formula  symmetry  case  method  remark  result  lab value
cubic Nb2VMn  #225  -  DFT (PBEsol)  -  second-order elastic constant C44 34.16 GPa; Poisson's ratio (Hill) 0.383; polycrystalline longitudinal sound velocity 5.834 km s⁻¹; polycrystalline transverse sound velocity 2.542 km s⁻¹; ΘD (elastic) 350.5 K  -
tetragonal ZrRh2Ag  #123  -  rev-vdW-DF2  -  volume 16.2 Å3/atom  -
CaAlAsO  P63mc  -  r²SCAN+D3(BJ)-ATM  -  lowest optical-branch frequency at the BZ center (negative for an imaginary mode) 80.28 cm-1; average ε∞ 5.793; static refractive index n(0) averaged over directions 2.407; ne − no -0.376  -
tetragonal WMoRu2  #139  -  DFT (PBEsol)  -  formation energy per atom 0.06 eV per atom  -
rhombohedral CoGaF6  #148  -  DFT (r2SCAN)  -  calculated density 4.324 g/cm^3; average distance from each atom to its closest neighbor 1.893 angstrom; cell parameter a 4.946 angstrom; c 13.20 angstrom; average distance from the Co site to its 6 nearest neighbors 1.913 angstrom  -
trigonal TaTi3S4Se4  #156  -  rVV10  -  formation energy per atom -1.06 eV per atom  -
half-Heusler ZrPdSn  -  -1% biaxial strain parallel to (111)  DFT (r2SCAN)  -  cell parameter a 6.336 angstrom; calculated density 8.265 g/cm^3; average distance from each atom to its closest neighbor 2.736 angstrom; shortest Zr nearest-neighbour distance 2.735 angstrom; longest Zr bond length in the first coordination shell 2.769 angstrom; lattice strain perpendicular to the (111) planes 0.762 %  unstrained ZrPdSn (AgAsMg type, F-43m): a = 6.321 Å (powder), density 8.32 g/cm³ (powder, X-ray density)
ZrScRh10  C2/m  -  hybrid DFT (HSE06)  -  volume 14.4 Å3/atom  -
BaMgOPo  P63mc  +2% biaxial strain in the (0001) plane  DFT (PBEsol)  -  lowest optical-branch frequency at the BZ center (negative for an imaginary mode) 38.76 cm-1  -
orthorhombic Sn3Ge2  #44  under an applied pressure of 2 GPa  DFT (r2SCAN)  without LO-TO splitting  highest phonon wavenumber at q = 0 (without LO–TO splitting) 243 cm-1  -
hexagonal TaZn5  #189  -  DFT (PBEsol)  -  lowest optical-branch frequency at the BZ center (negative for an imaginary mode) 94.10 cm-1  -
tetragonal Zr6WPt  #139  -  PET-MAD-S 1.6 (machine-learned potential)  -  lowest optical-branch frequency at the BZ center (negative for an imaginary mode) 88.91 cm-1  -